Computed values

one-shot HSE06 on r2SCAN+rVV10 orbitals and geometries gives a substrate-free HfO2 film with a thickness of 2 cation layers, cut parallel to the (001) plane of the polar Pca21 crystal (polar axis: c, substitution: O → 2 F, substitutions per face per cell: 2, cell area: 26 Å², face labels: by as-cut polarization) (remark: not checked against measurements; the film left that phase as it relaxed, and what it became depends on the search; rough, as the bare film leaves this phase) a reaction energy ΔEr of the pristine film with HF, releasing H2O, per O replaced by 2 F (negative if favourable) of -2.218 eV.
r2SCAN on r2SCAN+rVV10 geometries predicts that a substrate-free Hf0.5Zr0.5O2 film with a thickness of 6 cation layers, cut parallel to the (001) plane of the polar Pca21 crystal (polar axis c, Hf and Zr in alternate planes, in-plane lattice relaxed, with areas as cut, with 1 × (OH⁻ added on the positive face and H⁺ added on the negative face) per 26 Å² cell) (remark: not checked against measurements; rough, as the bare film leaves this phase) has an energy of reaction of the pristine film with H2O, per charge pair formed on its faces (negative if exothermic) of 0.761 eV.
LDA on r2SCAN+rVV10 geometries gives free-standing wz-ZnO(0001) (bulk space group P6_3mc, thickness of 6 cation layers) ((2×2) cell, F⁻(ads) on the + face, H⁺(ads) on the − face, 2 of each per 36 Å²) (remark: not checked against measurements; rough, as the bare film leaves this phase) an energy of reaction of the pristine film with HF, per charge pair formed on its faces (negative if exothermic) of -2.477 eV.
one-shot HSE06 on r2SCAN+rVV10 orbitals and geometries gives a substrate-free ZrO2 film with a thickness of 12 cation layers, cut parallel to the (001) plane of the polar Pca21 crystal (polar c axis, OH⁻ groups added to the positive face and H⁺ ions to the negative face, 1 of each per 27 Å² surface cell) (remark: not checked against measurements; rough, as the bare film leaves this phase) an energy of reaction of the pristine film with H2O, per charge pair formed on its faces (negative if exothermic) of -0.826 eV.
LDA on r2SCAN+rVV10 geometries gives free-standing wz-AlN(0001) (bulk space group P6_3mc, thickness of 3 cation layers) (2×2 supercell, 3 OH⁻ adsorbed on the positive surface and as many H⁺ on the negative surface per 33 Å² cell) (remark: not checked against measurements; rough, as the bare film leaves this phase) an energy of reaction of the pristine film with H2O, per charge pair formed on its faces (negative if exothermic) of -2.941 eV.
r2SCAN+rVV10 predicts that a freestanding (100)-oriented film of rocksalt MgO (Fm-3m, 8 cation layers thick) (2×2 supercell, 1 NH3 adsorbed on each surface per 35 Å² cell) has a [E(slab + n NH3) − E(bare slab) − n E(NH3)]/n of -0.608 eV.